Simulation summary

When HfPN₃ (#38) is calculated with AM05, the Debye temperature derived from elastic moduli is 467.7 K.
When Sn₅GeSi₂ (#8) is calculated with PET-OMat-S (machine-learned potential), the Debye temperature derived from elastic moduli is 251.0 K.
We ran DFT-PBEsol on blue gold (AuIn₂) and found that its Debye temperature derived from elastic moduli is 174.6 K. In experiments on it, the Debye temperature is 187 K.
We ran PET-MAD-S 1.6 (machine-learned potential) on In₂GaAsSb₂ (#6) and found that its Debye temperature derived from elastic moduli is 220.5 K.